Q: What does r2SCAN give for a Ga atom (with a share of the trapped electrons; neighbours O at 1.90, 1.96 and 1.96 Å; nearest metal Ga at 2.48 Å; 2.41 Å from the defect) at interstitial H (charge -1; as a hydroxyl; nearest metals Ga at 2.4 Å, Ga at 2.5 Å, In at 2.6 Å, Ga at 3.0 Å and Ga at 3.1 Å) in amorphous InGaO_x (In/Ga = 1/5) (remark: such values missed their lab check; a learned potential made the glass; metals trap two of the electrons, and in HSE06 such forms are almost never as stable as charge +1)?
A: The nuclear quadrupole coupling constant C_Q of ⁷¹Ga is -29.0 MHz and the ηQ is 0.45.